NiTa2Ge (space group P21/m), (0 1 0)-oriented surface, 7.2 Å thin film; r2SCAN; surface energy 2.66 J/m²
Sr5In3 (space group Fmmm), Ba substituting for Sr (8-fold site), 1 in 20; PBEsol; density of states within about 0.4 eV of the Fermi level 1.111 states/eV per atom